compound	system	functional	remark	result
single gas-phase pair of neutral Ba and Ir atoms	lowest electronic state found, relative to the separate atoms	scalar-relativistic LDA	not checked against measurements; lacks spin-orbit coupling, which matters here	interaction energy ΔE_int at 1.2 Å 123.1 eV; interaction energy ΔE_int at 1.3 Å 75.03 eV; interaction energy ΔE_int at 1.4 Å 44.63 eV; interaction energy ΔE_int at 1.5 Å 25.25 eV; interaction energy ΔE_int at 1.6 Å 12.87 eV; interaction energy ΔE_int at 1.8 Å 0.196 eV
single gas-phase pair of neutral H and He atoms	lowest electronic state found, relative to the separate atoms	scalar-relativistic MP2	not checked against measurements	interaction energy ΔE_int at 0.25 Å 39.09 eV; interaction energy ΔE_int at 0.3 Å 26.77 eV; interaction energy ΔE_int at 0.35 Å 19.24 eV; interaction energy ΔE_int at 0.4 Å 14.46 eV; interaction energy ΔE_int at 0.45 Å 11.32 eV; interaction energy ΔE_int at 0.5 Å 9.147 eV
single gas-phase pair of neutral N and Mg atoms	lowest electronic state found, relative to the separate atoms	scalar-relativistic r2SCAN	not checked against measurements	interaction energy ΔE_int at 1.3 Å 6.613 eV; interaction energy ΔE_int at 1.4 Å 3.661 eV; interaction energy ΔE_int at 1.5 Å 1.661 eV; interaction energy ΔE_int at 1.6 Å 0.461 eV; interaction energy ΔE_int at 1.8 Å -0.514 eV; interaction energy ΔE_int at 2 Å -0.950 eV
an isolated pair of neutral Cd and Cs atoms	lowest electronic state found, relative to the separate atoms	scalar-relativistic r2SCAN	not checked against measurements	interaction energy ΔE_int at 0.8 Å 742.1 eV; interaction energy ΔE_int at 0.9 Å 472.1 eV; interaction energy ΔE_int at 1 Å 299.7 eV; interaction energy ΔE_int at 1.1 Å 192.8 eV; interaction energy ΔE_int at 1.2 Å 126.8 eV; interaction energy ΔE_int at 1.3 Å 85.34 eV
single gas-phase pair of neutral V and Nb atoms	lowest electronic state found, relative to the separate atoms	scalar-relativistic r2SCAN	not checked against measurements; r2SCAN's free V atom has a configuration that isn't the lowest in CCSD(T)	interaction energy ΔE_int at 1.5 Å 2.823 eV; interaction energy ΔE_int at 1.6 Å -0.261 eV; interaction energy ΔE_int at 1.8 Å -2.230 eV
single gas-phase pair of neutral Li and Ti atoms	lowest electronic state found, relative to the separate atoms	scalar-relativistic r2SCAN	not checked against measurements; r2SCAN's free Ti atom has a configuration that isn't the lowest in CCSD(T)	interaction energy ΔE_int at 1.1 Å 12.36 eV; interaction energy ΔE_int at 1.2 Å 8.081 eV; interaction energy ΔE_int at 1.3 Å 5.449 eV; interaction energy ΔE_int at 1.4 Å 3.801 eV; interaction energy ΔE_int at 1.5 Å 2.717 eV; interaction energy ΔE_int at 1.6 Å 1.936 eV
single gas-phase pair of neutral H and Kr atoms	lowest electronic state found, relative to the separate atoms	scalar-relativistic r2SCAN	not checked against measurements	interaction energy ΔE_int at 0.25 Å 468.6 eV; interaction energy ΔE_int at 0.3 Å 314.5 eV; interaction energy ΔE_int at 0.35 Å 223.5 eV; interaction energy ΔE_int at 0.4 Å 165.4 eV; interaction energy ΔE_int at 0.45 Å 125.4 eV; interaction energy ΔE_int at 0.5 Å 96.41 eV
single gas-phase pair of neutral Si and Mn atoms	lowest electronic state found, relative to the separate atoms	scalar-relativistic MP2	not checked against measurements; less sure, as one determinant describes the pair poorly	interaction energy ΔE_int at 1.1 Å 36.19 eV; interaction energy ΔE_int at 1.2 Å 23.93 eV; interaction energy ΔE_int at 1.3 Å 15.16 eV
single gas-phase pair of neutral Al and Ti atoms	lowest electronic state found, relative to the separate atoms	scalar-relativistic MP2	not checked against measurements	interaction energy ΔE_int at 0.45 Å 867.0 eV; interaction energy ΔE_int at 0.5 Å 638.9 eV; interaction energy ΔE_int at 0.6 Å 375.7 eV; interaction energy ΔE_int at 0.7 Å 242.0 eV; interaction energy ΔE_int at 0.9 Å 109.2 eV; interaction energy ΔE_int at 1 Å 70.84 eV
single gas-phase pair of neutral Re and Pb atoms	lowest electronic state found, relative to the separate atoms	scalar-relativistic MP2	not checked against measurements; lacks spin-orbit coupling, which matters here; less sure, as one determinant describes the pair poorly	interaction energy ΔE_int at 1.5 Å 43.69 eV
single gas-phase pair of neutral N and Pb atoms	lowest electronic state found, relative to the separate atoms	scalar-relativistic LDA	not checked against measurements	interaction energy ΔE_int at 0.5 Å 920.2 eV; interaction energy ΔE_int at 0.6 Å 514.3 eV; interaction energy ΔE_int at 0.7 Å 298.6 eV
single gas-phase pair of neutral Sb and Lu atoms	lowest electronic state found, relative to the separate atoms	scalar-relativistic Hartree-Fock	not checked against measurements	interaction energy ΔE_int at 1.5 Å 39.29 eV; interaction energy ΔE_int at 1.6 Å 27.02 eV; interaction energy ΔE_int at 1.8 Å 12.86 eV; interaction energy ΔE_int at 2 Å 5.630 eV; interaction energy ΔE_int at 2.2 Å 1.945 eV; interaction energy ΔE_int at 2.4 Å 0.300 eV
single gas-phase pair of neutral B and Cs atoms	lowest electronic state found, relative to the separate atoms	scalar-relativistic r2SCAN	not checked against measurements	interaction energy ΔE_int at 0.2 Å 5258.4 eV; interaction energy ΔE_int at 0.25 Å 3273.6 eV; interaction energy ΔE_int at 0.3 Å 2161.3 eV; interaction energy ΔE_int at 0.35 Å 1508.3 eV; interaction energy ΔE_int at 0.4 Å 1097.5 eV; interaction energy ΔE_int at 0.5 Å 618.5 eV
an isolated pair of neutral Cr and I atoms	lowest electronic state found, relative to the separate atoms	scalar-relativistic r2SCAN	not checked against measurements	interaction energy ΔE_int at 0.3 Å 8062.3 eV; interaction energy ΔE_int at 0.35 Å 5451.1 eV; interaction energy ΔE_int at 0.4 Å 3835.8 eV; interaction energy ΔE_int at 0.45 Å 2778.4 eV; interaction energy ΔE_int at 0.5 Å 2027.3 eV; interaction energy ΔE_int at 0.6 Å 1098.2 eV
single gas-phase pair of neutral Sr and Rh atoms	lowest electronic state found, relative to the separate atoms	scalar-relativistic LDA	not checked against measurements	interaction energy ΔE_int at 2.2 Å -3.639 eV
an isolated pair of neutral Kr and Lu atoms	lowest electronic state found, relative to the separate atoms	scalar-relativistic LDA	not checked against measurements	interaction energy ΔE_int at 0.8 Å 526.0 eV; interaction energy ΔE_int at 0.9 Å 328.0 eV; interaction energy ΔE_int at 1 Å 209.5 eV; interaction energy ΔE_int at 1.1 Å 137.2 eV; interaction energy ΔE_int at 1.2 Å 91.52 eV; interaction energy ΔE_int at 1.3 Å 61.69 eV